Calculated properties

crystal & space group & functional & remark & formation energy [eV per atom] \\
\hline
tetragonal Mg2Ta2Ti & I4/mmm & GGA-PBEsol & - & 0.18 \\
monoclinic K3Mg2BiO6 & C2/m & r²SCAN & - & -1.93 \\
ScAg2Al3 & P6/mmm & LDA & doubtful: it includes the strain energy of another functional's geometry & -0.26 \\
tetragonal RhPt2Zn4 & I4/mmm & OFR2 & - & -0.45 \\
monoclinic ordered In0.5Al0.25Ga0.25Se & C2 & r²SCAN & - & -0.70 \\
orthorhombic ordered PbS0.25Se0.5Te0.25 & Cmmm & SevenNet-0 (machine-learned potential) & - & -0.53 \\
hexagonal ZrAgZn & P-6m2 & HSE & doubtful: it includes the strain energy of another functional's geometry & -0.14 \\
trigonal Ca3As2 & P-3m1 & PET-MAD-S 1.6 (machine-learned potential) & doubtful: it relaxed to a cell whose proportions differ from the given one's by over 8% & -1.36 \\